We ran PET-MAD-S 1.6 (machine-learned potential) on a two-dimensional structure of MoW$_2$S$_3$Se$_3$ (+2.4% in-plane uniaxial strain perpendicular to the shortest lattice vector, other dimensions fixed) and found that its strain energy E$_s$ is 6.809 meV per atom and its uniaxial stress (tension positive) is 2.900 N/m.